DFT results

TDDFT on the F centre (PBE0, in an embedded cluster) run on zinc-blende magnesium telluride finished: mean F-center absorption energy (TDDFT) = 2.12 eV, position of the lowest-energy component of the F-center band from time-dependent DFT = 2.124 eV, F-centre absorption band splitting by time-dependent density functional theory = 0.00 eV
TDDFT on the F centre (PBE0, in an embedded cluster) run on Cs2CaCl4 [I4/mmm, no. 139] finished: mean F-center absorption energy (TDDFT) = 2.22 eV, position of the lowest-energy component of the F-center band from time-dependent DFT = 2.10 eV, F-centre absorption band splitting by time-dependent density functional theory = 0.37 eV
TDDFT on the F centre (PBE0, in an embedded cluster) run on SrCaS2 [P4/mmm, no. 123] finished: mean F-center absorption energy (TDDFT) = 2.63 eV, position of the lowest-energy component of the F-center band from time-dependent DFT = 2.49 eV, F-centre absorption band splitting by time-dependent density functional theory = 0.40 eV
TDDFT on the F centre (PBE0, in an embedded cluster) run on Sr2OTe [P4/nmm] finished: mean F-center absorption energy (TDDFT) = 2.23 eV, position of the lowest-energy component of the F-center band from time-dependent DFT = 2.10 eV, F-centre absorption band splitting by time-dependent density functional theory = 0.39 eV
TDDFT on the F centre (PBE0, in an embedded cluster) run on Cs2MgF4 [I4/mmm, no. 139] finished: mean F-center absorption energy (TDDFT) = 2.99 eV, position of the lowest-energy component of the F-center band from time-dependent DFT = 2.929 eV, F-centre absorption band splitting by time-dependent density functional theory = 0.09 eV
TDDFT on the F centre (PBE0, in an embedded cluster) run on rorisite (calcium chlorofluoride) [P4/nmm, no. 129] finished: mean F-center absorption energy (TDDFT) = 2.98 eV, position of the lowest-energy component of the F-center band from time-dependent DFT = 2.81 eV, F-centre absorption band splitting by time-dependent density functional theory = 0.53 eV